[PBEsol ΔSCF on r2SCAN geometries] zircon-type hafnium silicate, P-for-Si substitution, charge -1, atom: P with 3 O at 1.57 to 1.59 Å and 1 Si at 2.31 Å, part of the defect (remark: such values missed their lab check, which had only other elements): core-level P 2p binding-energy shift (relative to P on Si's site at charge +1) = -2.57 eV
[r2SCAN ΔSCF] sinoite (disilicon dinitride oxide), P–P complex (P_Si–P_Si), charge 0, atom: P with 1 O at 1.61 Å and 2 N at 1.76 to 1.78 Å, part of the defect (remark: such values missed their lab check, which had only other elements): core-level P 2p binding-energy shift (relative to P on Si's site at charge +1) = -3.31 eV, initial-state part of the P 2p shift (relative to P on Si's site at charge +1) = -3.25 eV, final-state (screening) part of the P 2p shift (relative to P on Si's site at charge +1) = -0.06 eV